Simulation summary

With r2SCAN meta-GGA, we obtain for an Al-vacancy defect near the interface of pseudomorphically strained Al0.25Ga0.75N on GaN(0001) (1.6 Å into Al0.25Ga0.75N off interface 1, where GaN presents its Ga face (0001) to Al0.25Ga0.75N, 4×N coordination) (remark: one site in one model; the same calculation in HSE06 missed its lab check) a Fermi level position above the GaN VBM where the stable charge state changes between 0 and -1 of 0.97 eV, a Fermi level position above the GaN VBM where the stable charge state changes between -1 and -2 of 1.34 eV and a Fermi level position above the GaN VBM where the stable charge state changes between -2 and -3 of 1.66 eV.

With PBEsol on r²SCAN geometries, we obtain for sodium diffusion by exchange with a vacancy in Re (P6_3/mmc, no. 194) (on the Re sublattice, in a pair with one Re vacancy) (remark: the same calculation in r2SCAN missed its lab check on differences between solutes) an activation energy of diffusion with equilibrium vacancies of 4.69 eV and a diffusion activation energy at constant vacancy concentration of 1.19 eV.

Calculations on Re(C) in β-CSi (charge state +1, 2 unpaired electrons, off-center Re, free-carrier scattering neglected) with PBEsol (partly with r²SCAN force constants) + T-matrix and Boltzmann transport (remark: the same calculation in r2SCAN missed its lab check on dopants that give free carriers; the defect's scattering is probably a little low; leaves out scattering by the defect's spin or reorientation; rough, as it's largely extrapolated to long waves; from a small supercell, whose images affect the defect strongly) yield a phonon thermal conductivity at 300 K and a defect density of 1 × 10²¹ cm⁻³ of 33.4 W m-1 K-1.

Calculations on one P atom on free-standing monolayer h-BN with a four-atom hole (one N and its three neighbours) whose 6 rim atoms are replaced by O with transition-state theory on HSE06-D3(BJ) on r²SCAN+rVV10 geometries (remark: not checked against measurements; the atom probably desorbs more easily than it passes; assumes that the spin changes freely; rough, by a factor of ten or more; no tunnelling) yield a decadic logarithm of the rate coefficient in s⁻¹ for surmounting the through-sheet barrier from the landing site at 25 °C of -22.6 and a decadic logarithm of the rate coefficient in s⁻¹ for surmounting the through-sheet barrier from the landing site at 400 °C of -3.9.

Calculations on an ordered monolayer of the amine C10H6F17N (R-NH2 → RNH2*, R = 1H,1H,2H,2H-perfluorodecyl) on unmodified ruthenium (0001) (3.17 molecules per square nanometre, with 2 in the computational cell) with r²SCAN+rVV10 on rev-vdW-DF2 geometries (remark: this kind of calculation missed its lab check; such changes were mostly too negative) yield a WF shift vs. uncoated substrate of -1.46 eV.

With RPBE ΔSCF on r²SCAN+rVV10 geometries, we obtain for a C atom (bonded to 2 H, C and Si) of intact adsorbed Si(nPr)(OMe)3 on Mo(110) (clean surface) (adsorbate coverage of 0.65 per nm²) (remark: not checked against measurements; at best metastable, as a reacted form is lower; the hole is probably overscreened in this small cell; a charge-transfer final state, so the main line may lie higher) a core-level C 1s binding-energy shift (relative to C bonded to 2 H, C and Si in gaseous Si(nPr)(OMe)3, after adding the adsorbate-free surface's work function) of 0.62 eV.

With harmonic transition-state theory on r²SCAN+rVV10//rev-vdW-DF2, we obtain for N–O bond scission of NO* to N* + O* over Rh(100) (remark: the same calculation in rev-vdW-DF2 missed its lab check on barriers) a lg(k_fwd/s⁻¹) at 200 °C of 7.8, a lg(k_fwd/s⁻¹) at 300 °C of 8.6, a lg(k_fwd/s⁻¹) at 400 °C of 9.1 and a common logarithm of the rate constant of the back reaction in s⁻¹ per site, at 300 °C and unit coverages of -2.2.

With r²SCAN+rVV10, we obtain for Zn_4/θ-TaN(0001) with 1 ML NH occupying the next N sites (lowest-energy isomer identified, without surface reaction) (remark: this method missed its lab check; a larger cell may hold a lower, longer shape; the program warned about an electronic state; the slab's magnetism may be an artefact; an idealized termination) an energy released per atom when isolated adatoms aggregate into the cluster (positive if exothermic) of 0.42 eV, an energy per atom above the bulk-metal reference of 1.06 eV and a binding energy per atom relative to free atoms (positive = bound) of 0.63 eV.

With BEEF-vdW on rev-vdW-DF2 geometries, we obtain for an ordered monolayer of the thiol C11H22S (R-SH → RS* + H*, R = undec-10-enyl, H* on a surface anion) on unmodified HfO2(001) in the monoclinic phase (remark: not checked against measurements; the surface may rebuild to a lower form; a small difference, which magnifies errors; at one density or more, includes a rearrangement of the surface) a reaction energy ΔEr per molecule inserted into the monolayer (from 2.53 to 3.79 molecules/nm², negative if downhill) of -0.8 eV.

Calculations on F on O's site next to N on O's site in hexagonal La2O3 (P-3m1) (charge -2, on the O site with 6 La at 2.73 Å and the O site with 4 La at 2.37 to 2.45 Å, atom: O with 4 La at 2.34 to 2.47 Å, 4.0 Å from the defect) with HSE06 ΔSCF on r²SCAN geometries (remark: such values missed their lab check) yield an O 1s core-level shift relative to the same site in the perfect crystal of -0.34 eV and an O 1s core-level binding energy shift relative to the average over O sites in the perfect crystal of -0.21 eV.

With transition-state theory on HSE06-D3(BJ)//r²SCAN+rVV10, we obtain for the reaction SiHCl3(g) → SiCl3* + H* (dissociative adsorption; SiCl3 goes to the Sn atom and H to the Ge atom) at neighbouring atoms of two dimers in one row (bare Ge and bare Sn) on clean Ge(001)-2×1 (2.56 nm² cell) (remark: r2SCAN+rVV10 missed its lab check on barriers) a log rate (base 10, s⁻¹ per free site) with the gas at 1 Torr as the initial state, at 300 °C of -0.6, a log rate (base 10, s⁻¹ per free site) with the gas at 1 Torr as the initial state, at 400 °C of -0.3, a log rate (base 10, s⁻¹ per free site) with the gas at 1 Torr as the initial state, at 500 °C of -0.1, a log10 of the surface reaction rate constant in s⁻¹, starting from the adsorbed state, at 300 °C of 5.6, a log10 of the surface reaction rate constant in s⁻¹, starting from the adsorbed state, at 400 °C of 6.5 and a log10 of the surface reaction rate constant in s⁻¹, starting from the adsorbed state, at 500 °C of 7.2.

With ωB97M(2) with measured sublimation enthalpies and rev-vdW-DF2's formation energy of the solid, we obtain for the reaction 5 TiCpCl3(g) + 63/2 SiH2I2(g) → Ti5Si3(s) + 5 CpH(g) + 21 SiHI3(g) + 15/2 SiCl2(g) + 37/2 H2(g) (remark: the same calculation in ωB97M-V missed its lab check) a ΔrH(298 K) of 15.38 eV.

With HSE06 ΔSCF on r²SCAN+rVV10 geometries, we obtain for a Ti atom (in I3Ti; bonded to 3 I, and to 2 O of the surface) of the adsorbed product of the step O-H* + TiI4 → O-TiI3* + HI on hydroxylated anatase TiO2(001), with 4.7 terminal OH per nm² (coverage 0.78 per nm²) (remark: not checked against measurements; the real surface's full reconstruction is left out; the product may have lower forms; less sure for a transition metal in a compound) a core-level Ti 2p3/2 binding-energy shift (relative to Ti bonded to 4 I in gaseous titanium tetraiodide) of -0.70 eV.

With HSE06 hybrid DFT, we obtain for the Y(Zr)-C(O) associate in HfO4Zr (Pc, no. 7) (polar orthorhombic phase, Hf and Zr in alternate (001) planes, charge 0, spin 1/2, on the O site with 2 Hf and 1 Zr at a mean 2.11 Å, about C1 symmetry, nucleus: Hf with 6 O at 2.09 to 2.38 Å and 1 C at 2.21 Å, 2.21 Å from the atom with the most spin) (remark: this charge is never the stable one) a Voronoi spin population of the atom of 0.064 electrons, a PAW-sphere s spin population of the atom of 0.002 electrons, a local p-channel spin population (PAW-sphere projection) of 0.005 electrons and a d-projected spin magnetization within the atom's PAW sphere of 0.049 electrons.

With r²SCAN ΔSCF on r²SCAN+rVV10 geometries, we obtain for an F atom (bonded to W; F-W 1.80 Å; one of 3 alike) of intact adsorbed WF6 on partially F-terminated AlN(0001) (three F to every four top Al atoms) (adsorbate coverage of 1.00 per nm²) (remark: not checked against measurements; the slab has an unscreened polarization field; a bond of the surface opens; less sure, as electrons probably drifted into a level that the hole pulls down) a ΔBE(F 1s) vs. F bonded to W in WF6(g) of -0.10 eV and a final-state effect on the F 1s core-electron binding energy shift from F bonded to W in gaseous WF6 of -1.36 eV.

Calculations on CH3N(CH3)CH2CHNCH(a) → N(CH3)2(a) + CH2CHNCH(a) at the Al-terminated NiAl(100) surface with harmonic transition-state theory on RPBE//rev-vdW-DF2 yield a lg(k_fwd/s⁻¹) at 200 °C of 6.5, a lg(k_fwd/s⁻¹) at 300 °C of 7.8, a lg(k_fwd/s⁻¹) at 400 °C of 8.7 and a common logarithm of the rate constant of the back reaction in s⁻¹ per site, at 300 °C and unit coverages of -0.5.

With HSE06 hybrid DFT, we obtain for interstitial H near the interface of Al2O3 on cation-terminated In0.5Ga0.5As(001) (0.6 Å into the amorphous Al2O3 from interface 1, the upper cation-terminated (001) face of In0.5Ga0.5As against Al2O3, bonded to 1 O at charge +1, bonded to 1 O at charge -1) (remark: one site in one model; the H stays a proton, with its electrons on the stack's own atoms) a net spin moment, q = 0 of 1 μB, a d(H–O), shortest bond of the H atom, q = 0 of 0.965 angstrom, an intrinsic atomic orbital (IAO) partial charge of H in charge state 0 of 0.38 e and a peak single-atom spin from Hirshfeld population analysis, on In, in the 0 charge state of 0.29 μB.

With GGA-PBEsol, we obtain for adsorbed F* on the (110) facet of W (Im-3m, no. 229) (F adsorbed in the middle of the terrace on unreconstructed vicinal (5 4 -1), binding to 3 terrace W, 11.6 Å wide terraces, one F every 8.2 Å along the [1-11] step direction) a perpendicular distance d⊥ above the bulk-terminated terrace of 1.44 angstrom and a nearest F–W separation of 2.12 angstrom.

Calculations on a Ga atom (bonded to 4 O; 3.50 Å from the defect) at an O vacancy holding one H (charge -1; as H on metal; the missing O was bonded to 2 Ga and 1 Zn; nearest metals Ga at 1.7 Å, Ga at 2.0 Å, Zn at 2.2 Å, Ga at 3.6 Å and Ga at 3.6 Å) in amorphous Ga-Zn-O with Ga:Zn = 1:1 with LAK on r²SCAN geometries (remark: such values missed their lab check; a learned potential made the glass; metals trap two of the electrons) yield a ⁷¹Ga C_Q of -15.8 MHz.

Calculations on an O atom (of a hydroxyl; neighbours Ga at 1.88 Å (which has 4 O), Ga at 1.96 Å (5 O); H at 0.982 Å; 0.98 Å from the defect) at interstitial H (charge +1; as a hydroxyl; nearest metals Ga at 2.5 Å, Ga at 2.5 Å, Ga at 2.7 Å, Ga at 2.9 Å and Ga at 3.1 Å) in amorphous-phase Ga2O3 with r2SCAN meta-GGA (remark: such values missed their lab check; a learned potential made the glass) yield an electric quadrupole coupling constant C_Q of the O-17 nucleus of 8.16 MHz and a ηQ of 0.37.

Calculations on C on Ge's site next to In on Ge's site in diamond-cubic Ge (Fd-3m) (at the measured lattice, charge -1, C3v symmetry, local vibrational mode: the highest of 2, 2-fold degenerate) with r2SCAN meta-GGA yield a change in harmonic wavenumber when the defect's carbon-12 atom is replaced by carbon-13 of -20.0 cm-1.

With ωB97X-D3(BJ), we obtain for gaseous W(CH3S)Br4 a dipole moment μ of 2.55 D.

Calculations on an interstitial O atom near the interface of a SiO2 layer on Si(110) (1.2 Å within the Si at interface 2, 2 Si bonding partners in the 0 state and 2 Si in the -2 state, EF = VBM(Si), O2 molecule as reference) with HSE06 hybrid DFT (remark: one site in one model; its rebonding leaves an atom further out short of a bond; not checked against measurements) yield a ΔEf, charge state -2 of 1.38 eV.

Calculations on a surface Zn atom (bonded to 3 O, and to O of the adsorbate; 1.2 Å below the adsorbate-free surface's top heavy atom; one of 2 alike) beside intact adsorbed HCOOH on hydroxylated wurtzite ZnO(0001), with 5.6 bridging OH per nm² (coverage 0.92 per nm²) with r²SCAN+rVV10 (remark: the slab has an unscreened polarization field; at best metastable, as a reacted form is lower; a bond of the surface opens) yield a min. Zn-O bond distance of 1.98 angstrom, a longest Zn–O bond length of 2.01 angstrom and an interatomic distance of the Zn-O bond (substrate to adsorbate) of 1.98 angstrom.